We ran r2SCAN on interstitial oxygen in amorphous indium gallium zinc oxide (In:Ga:Zn = 1:4:1) (charge -1, with O bonded to Ga at 1.89 Å, Zn at 2.00 Å, In at 2.33 Å) (remark: a learned potential made the glass) and found that its net charge on that O (Bader partitioning) is -0.87 e.
When decomposition of adsorbed CHCO to adsorbed CH and adsorbed CO on the Rh(111) surface is calculated with rev-vdW-DF2 (remark: this method missed its lab check), the ETS − EIS, with the adsorbed reactant as initial state is 0.24 eV.
We ran r2SCAN on interstitial oxygen in amorphous indium gallium zinc oxide (In:Ga:Zn = 5:1:6) (at a site where it rests at charge 0 as a peroxide ion, with O bonded to Ga at 1.88 Å, In at 2.37 Å, and O bonded to Zn at 2.01 Å, Zn at 2.12 Å, In at 2.36 Å) (remark: a learned potential made the glass; not checked against measurements, and a related check on crystals missed; the RPA puts such levels lower in energy; one site in one model; includes a lasting rearrangement of the glass) and found that its E_CBM - E(0/-2) is 0.76 eV.
We ran r2SCAN on C on O's site next to a vacancy of O in monoclinic ZrO2 in P21/c (in its lowest form at each charge) (remark: not checked against measurements) and found that its relaxation volume of the defect with charge -1, electron chemical potential at the VBM is 7.2 Å³ and its relaxation volume at charge -1, Fermi level at the bottom of the conduction band is 7.0 Å³.